Simulation summary

SevenNet-0 (machine-learned potential) gives Ta$_3$Ru$_3$GeSi$_2$ (P$\bar{6}$2m) (remark: without LO-TO splitting) a highest phonon wavenumber at q = 0 (without LO–TO splitting) of 364 cm⁻¹. MACE-MPA-0 (machine-learned potential) predicts that Ta$_3$Co$_4$Al (P4/mmm) (remark: without LO-TO splitting) has a highest phonon wavenumber at q = 0 (without LO–TO splitting) of 352 cm⁻¹.